Crystal, Symmetry, experimental value, Functional, Remark, Heat of formation [eV/atom]
ordered Hf₀.₇₅Ti₀.₂₅O₂, Pmm2, -, LAK, doubtful: it includes the strain energy of another functional's geometry, -3.8
BaPr₂FeTe₅, I4/mcm, -, DFT (PBE), -, -1.4
MgB2Si2, Pnnm, -, DFT (PBE), -, 0.2
Cs2GeCl3I3, R3m, -, DFT (PBE), -, -1.4
Sn₂CGe, P3m1, -, DFT (r2SCAN), doubtful: it includes the strain energy of another functional's geometry, 0.6
Nb₃MoO₈, C222, -, BLYP, doubtful: it includes the strain energy of another functional's geometry, -2.4
Au3Zn3Ga2, Amm2, -, DFT (PBEsol), -, -0.1
Mn₂Sb, P6̄2m, "Mn2Sb (P4/nmm): formation enthalpy -7.8 kcal/mol, or -0.113 eV/atom (298 K)", DFT (PBEsol), doubtful: it includes the strain energy of another functional's geometry, 0.3